DFT-HSE06 run on W6CoNi3Al6 (space group No. 174) (remark: doubtful: it includes the strain energy of another functional's geometry) finished: ΔH_mix relative to W3Co2Al3 (P-62m) and W3Ni2Al3 (P-62m) = 9.366 meV/atom